DFT results

Hf1 Nb1 Sn1 Ti1 [P4mm, no. 99], under biaxial strain of +0.8% in the (001) plane
functional: TASK
density of states within about 0.2 eV of the Fermi energy: 0.577 states/eV per atom
avg. Fermi velocity vF: 4.260 10⁵ m/s

Au1 Pt2 Sr6 [P-31m, no. 162], under biaxial strain of +1.2% in the (0001) plane
functional: r²SCAN
remark: doubtful: the k-mesh, or the interpolation on it, may be too coarse
density of states within about 0.2 eV of the Fermi energy: 0.511 states/eV per atom

Bi1 Cl6 V1 [R-3, no. 148], +2% [0001] uniaxial strain
functional: r²SCAN
density of states within about 0.2 eV of the Fermi energy: 0.755 states/eV per atom
spin polarisation in the vicinity of the Fermi level: 100 %
maximum site-projected spin moment: 1.938 μ_B
uniaxial tensile stress (negative in compression): 0.998 GPa

B2 NiTi [Pm-3m], at 8 GPa
functional: r2SCAN-L
density of states within about 0.2 eV of the Fermi energy: 1.326 states/eV per atom
avg. Fermi velocity vF: 3.495 10⁵ m/s

MgCd3Ga5 [Fmm2], +2.4% shear strain between [100] and [001]
functional: HSEsol
density of states within about 0.2 eV of the Fermi energy: 0.321 states/eV per atom

Sc2CoRh3Sn2 [Fmmm], +3% uniaxial strain along [100]
functional: HSE06
density of states within about 0.2 eV of the Fermi energy: 0.368 states/eV per atom

TiMoZrS3Se3 [R3]
functional: TASK
density of states within about 0.2 eV of the Fermi energy: 0.307 states/eV per atom
spin polarisation in the vicinity of the Fermi level: 98.18 %
maximum site-projected spin moment: 1.839 μ_B

Al1 Mg2 Ti1 [P4/mmm, no. 123]
functional: WC
density of states within about 0.2 eV of the Fermi energy: 0.584 states/eV per atom
avg. Fermi velocity vF: 3.735 10⁵ m/s